DFT results

LiMn3O6 (space group P21/m)
functional: r²SCAN+U
computed minimum direct band gap: 0.60 eV

orthorhombic silyl chloride (space group Cmc2_1)
functional: r²SCAN+rVV10
computed minimum direct band gap: 5.96 eV

triclinic Zr5Sc2O13 (space group P1)
functional: GGA-PBE
computed minimum direct band gap: 3.99 eV

Cs2SbIBr6 (space group Fm-3m)
functional: HSEsol
computed minimum direct band gap: 0.81 eV
calculated density: 4.06 g/cm3
energy above the convex hull of competing phases: 89 meV per atom